Simulation summary

| Crystal | Symmetry | Case | Functional | Remark | Result |
|---|---|---|---|---|---|
| gaseous Si(tBu)Cl3 | - | name: (tert-butyl)trichlorosilane | ωB97X-D3(BJ) | - | silicon–carbon distance (centre to ligand) 1.863 Å; silicon–chlorine distance (centre to ligand) 2.039 Å; θ_C-Si-Cl 111 °; θ(Cl–Si–Cl) 108 ° |
| α-cristobalite SiO2(101) with 4.9 single silanols per nm² | - | reaction O-H* + HfCp2Me2 → O-Hf(C5H5)2Me* + CH4 (first ligand exchange), 1.63 nm² cell | HSE06-D3(BJ)//r2SCAN+rVV10 | r2SCAN+rVV10 missed its lab check on barriers | activation energy from the adsorbed state 0.38 eV; energy of the transition state above the separated reactants -0.43 eV; barrier for the back reaction of the adsorbed products 2.38 eV; overall barrier height, largest energy difference between any state and a later, higher one, counting desorption 0.38 eV |
| SiGe (F-43m) with In on 3.12% of the Ge sites (7.3×10²⁰ cm⁻³) | - | ordered alloy, periodic array of neutral dopants, at the undoped r2SCAN lattice, no spin-orbit coupling | TASK on r2SCAN geometries | the same calculation in HSE06 missed its lab check | calculated change in the gap between the host-like VBM and CBM on doping -0.118 eV |
| underdense amorphous InGaZnO4 of density 5.53 g/cm³ | - | H atom (neighbours In at 1.94 Å (which has 4 O), In at 1.97 Å (4 O); nearest O at 2.66 and 2.71 Å) at an O vacancy holding one H (charge +1; as H on metal; the missing O was bonded to 4 In; nearest metals In at 2.2 Å, In at 2.3 Å, In at 2.5 Å, In at 2.5 Å and Ga at 3.5 Å) | LAK on r2SCAN geometries | such values missed their lab check, which had only other elements; a learned potential made the glass | ²H quadrupolar coupling constant (C_Q) -0.032 MHz; electric-field-gradient (EFG) asymmetry η 0.73 |
| clean Cu(111) | - | reaction Ru(tmm)(CO)3 → Ru(CO)3* + tmm* (Ru(tmm)(CO)3 = tricarbonyl(trimethylenemethane)ruthenium) at a full inhibitor layer of hexanethiol (bound by HexSH → C6H13S* + ½ H2; 6.1 per nm²), 1.48 nm² cell, gas at 10 Pa | transition-state theory on rev-vdW-DF2//r2SCAN+rVV10 | not checked against measurements; from a constrained structure, not a true saddle; the final products' energy is unknown; the inhibitors move aside, over an unknown barrier; with estimated vibrations | log10 of the net turnover frequency in s⁻¹ at 150 °C, neglecting competing reactions -94.9; log10 of the net turnover frequency in s⁻¹ at 250 °C, neglecting competing reactions -76.9; log10 of the net turnover frequency in s⁻¹ at 350 °C, neglecting competing reactions -64.6 |
| α-arsenic tritelluride | C2/m | Li interstitial defect | DD-RSH-CAM | - | Li–As nearest-neighbour bond length for charge +1 2.66 Å |
| HCHO(ads) on RhAl(110) with Al/Rh termination | - | - | rev-vdW-DF2 | this method missed its lab check on binding energies | free energy of adsorption with harmonic vibrational contributions at 200 °C and 10 Pa 0.08 eV; free energy of adsorption with harmonic vibrational contributions at 300 °C and 10 Pa 0.34 eV; free energy of adsorption with harmonic vibrational contributions at 400 °C and 10 Pa 0.60 eV |
| a-In-Zn-O (cation ratio In:Zn = 2:1) | - | hydroxyl's H at interstitial H (charge +1) | r2SCAN meta-GGA | such values missed their lab check, which had only other elements; a learned potential made the glass; some sites include a lasting rearrangement of the glass | mean magnitude of the ²H quadrupolar coupling constant C_Q over 8 sites 0.230 MHz; smallest ²H NMR quadrupolar coupling magnitude C_Q in a set of 8 sites 0.166 MHz; ²H quadrupole coupling e²qQ/h (C_Q), largest magnitude among 8 sites 0.260 MHz; SD (1σ) of abs(C_Q) for ²H over 8 sites 0.032 MHz |
| cubic nickel monoaluminide (NiAl) | Pm-3m | step (edge ∥ [010]) on the (100) surface (Al termination), unreconstructed, one layer high, from the vicinal (501) surface with terraces 14.3 Å wide, lowest-energy edge termination in PBEsol at midway chemical potentials, whose least coordinated atom is Al with 8 neighbours, with 0.5 fewer Al atoms per period than the crystal and its terraces would have, for the Al atom with 11 neighbours within 2.98 Å | DFT (PBEsol) | - | outward displacement from the bulk position normal to the vicinal surface 0.16 Å; average change from bulk in the lengths of bonds to neighboring atoms 0.6 % |
| HN(CH3)2(ads) → N(CH3)2(ads) + H(ads) on HfSi(210) (Si termination, b < c < a setting) | - | - | harmonic transition-state theory on RPBE//rev-vdW-DF2 | - | 200 °C forward rate constant, log10(k/s⁻¹) 3.5; 300 °C forward rate constant, log10(k/s⁻¹) 5.2; 400 °C forward rate constant, log10(k/s⁻¹) 6.5; log10 of the reverse rate constant in s⁻¹ at 300 °C, per site at unit coverages 7.2; log10 of the reactive uptake coefficient per gas-surface collision at T = 300 °C -5.4 |
| gaseous Hf(NH2)(NMe2) | - | name: amido(dimethylamido)hafnium | B2GP-PLYP-D3(BJ)//ωB97X-D3(BJ) | not checked against measurements | vertical ionization potential 6.17 eV; adiabatic ionisation energy 5.98 eV |
| aqueous-phase oxidation of Si(SiH3)2(OH)-SiH3 (a model cluster for silicon) by ClO⁻ at the Si-Si bond | - | 3 further explicit waters, etchant at 1 mol/L, multistep oxidation | LC-ωPBE-D3(BJ)/SMD//B3LYP-D4 | this method missed its lab check | effective activation Gibbs energy at 25 °C (maximum rise above the lowest preceding minimum, reactants included) 65.6 kJ mol⁻¹; base-10 logarithm of the per-bond Eyring rate in s⁻¹ at 25 °C and an etchant concentration of 1 mol L⁻¹ 1.3 |
| e + WS3 → S + WS2+ + 2e (dissociative ionization, gas phase) | - | - | B2GP-PLYP-D3(BJ)//ωB97X-D3(BJ) | not checked against measurements; spin-contaminated | reaction threshold energy from thermochemistry at 0 K 13.16 eV |
| restructured, hydroxylated h-La2O3(0001) surface bearing OH, after OH-to-Cl exchange at 7.5 sites per nm² | - | removal of one surface atom as LaCl3(g), 1.20 nm² cell | RPBE//r2SCAN+rVV10 | not checked against measurements; a rebuilt layer, which a real surface needn't reach; an upper bound | ΔE_removal at the most favorable site found, with any ligands drawn from the surface 2.31 eV |
| gas-phase reaction SiH2I2 + CH3OH → SiH2IOCH3 + HI | - | - | r2SCAN-D4//ωB97X-D3(BJ) | the same calculation in ωB97M-V missed its lab check on activation energies; a lower saddle may exist | enthalpy of activation at 298 K (singlet pathway, from separated reactants) 40.8 kJ mol⁻¹ |
| non-crystalline In–Ga–Zn oxide with [In]:[Ga]:[Zn] = 1:1:2 | - | O atom (bonded to 1 Ga and 2 Zn; 2.92 Å from the defect) at interstitial H (charge -1; as a hydroxyl; nearest metals Zn at 2.4 Å, Ga at 2.6 Å, Ga at 2.7 Å, Zn at 3.0 Å and Ga at 3.0 Å) | r2SCAN meta-GGA | such values missed their lab check; a learned potential made the glass; metals trap two of the electrons, and in HSE06 such forms are almost never as stable as charge +1; the sign means little, as η is near 1 | NQCC C_Q for ¹⁷O 4.49 MHz; electric-field-gradient (EFG) asymmetry η 0.91 |
| conversion of the ring species cyclo[CCH(O)CH2CH2CCHCHCH]* to cyclo[C(O)CCHCHCHCCH2CH2]* with release of H* onto Rh(211) | - | - | rev-vdW-DF2 | not checked against measurements | reaction energy for separately adsorbed reactants and products -0.23 eV |
| second transition state for cleavage of the Ge–O bond in the GeO2 cluster model GeCl3-OGeH3 by OH⁻ in water | - | 3 further explicit waters, etchant at 1 mol/L, associative path; at this point: Ge-O forms | ωB97M-V/SMD//B3LYP-D4 | - | Wiberg bond order between the central Ge and the leaving O 0.71; IAO-derived charge of the germanium center 1.31 e; q_IAO(leaving O) -0.90 e; Wiberg bond index of the forming Ge–O bond 0.11 |
| clean Si(100)-p(2×2) with buckled dimers | - | C atom (bonded to 2 F and C, and to Si of the surface; one of 2 alike) of intact adsorbed hexafluorobutadiene, coverage 0.85 per nm² | r2SCAN ΔSCF on r2SCAN+rVV10 geometries | not checked against measurements | C 1s binding energy minus that of C bonded to 2 F and C in gaseous C4F6 -3.06 eV; C 1s BE shift due to initial-state effects (ref. C bound to 2 F and C in C4F6 vapour) -0.79 eV; relaxation contribution to the C 1s chemical shift, referenced to carbon bonded to 2 F and one C in the free C4F6 molecule -2.27 eV |
| hexagonal zirconium (Zr) | P63/mmc | W_Zr at the (0001) I2 stacking fault | r2SCAN meta-GGA | not checked against measurements; a lower structure may be missing | segregation energy at the site closest to the fault plane (negative = bound) -0.222 eV; ΔE_seg (most favorable site near the fault, negative = segregation favored) -0.264 eV |
| Cl substituting for Si at the (110) twin boundary in MnP-type NiSi | - | one solute atom per 0.68 nm² | RPBE | not checked against measurements; the fracture surfaces are metastable | Δ(2γ_int) per solute atom in the Rice-Wang model, solute at its most stable site on either fracture surface (negative = embrittling) -3.65 eV |
| decomposition of chemisorbed or physisorbed Al(CH3)I2 to surface-bound Al(CH3)I and I on Al/Sc-terminated Al3Sc(111) | - | - | rev-vdW-DF2 | this method missed its lab check | Ea from the adsorbed reactant 0.04 eV; transition-state level on the energy profile, with the gas-phase reactant as zero -2.18 eV |
| aqueous cleavage of the B-O bond of B(OH)2-OSi(OH)3 (a cluster model of borosilicate glass) by F⁻ with NH4⁺ | - | 3 further explicit waters, etchant at 1 mol/L, its parts already together, associative path | r2SCAN-D4/SMD//B3LYP-D4 | this method missed its lab check; the change with temperature is unreliable | log₁₀(k_TST/s⁻¹) per bond (80 °C, [preassociated etchant] = 1 M) 4.0 |
| non-crystalline In–Ga–Zn oxide with [In]:[Ga]:[Zn] = 5:1:3 | - | O atom (bonded to 3 In and 1 Zn; 3.19 Å from the defect) at an O vacancy holding one H (charge +1; as H on metal; the missing O was bonded to 3 In and 1 Zn; nearest metals Zn at 1.6 Å, In at 2.1 Å, In at 2.6 Å, Zn at 3.0 Å and In at 3.0 Å) | LAK on r2SCAN geometries | such values missed their lab check; a learned potential made the glass | NQCC C_Q for ¹⁷O 1.76 MHz |